Computed values

- CaHF (F-43m): r2SCAN + spin-orbit coupling spin-orbit-induced spin splitting in the valence band 0.00 meV, conduction-band spin splitting 0.00 meV
- SnMgF4 (P-1): r2SCAN ΔE_hull 27 meV atom⁻¹, E_coh per atom 4.51 eV atom⁻¹, ρ 4.54 g cm⁻³, E_form (SOC) -3.088 eV atom⁻¹